amorphous InGaZnO4 quenched at 3 K/ps, O atom (neighbours Ga at 1.86 Å (which has 5 O), Zn at 1.88 Å (5 O), In at 2.10 Å (6 O), Zn at 2.15 Å (5 O)), defect-free, quenched sample 3, 1 eV broadening, energy scale calibrated to ZnO's measured peak / r2SCAN with a full core hole (remark: such values missed their lab check; a learned potential made the glass) / O K-edge absorption threshold (taken at a cross-section of 0.25 Mb): 532.24 eV / centroid energy of the O K-edge absorption spectrum between 528 and 548 eV: 539.42 eV / E_peak (O K-edge XAS, peak 1 of 3): 534.4 eV / O K-edge absorption peak energy (2nd of 3 peaks): 539.1 eV / O K-edge photoabsorption peak location (no. 3 of 3): 541.2 eV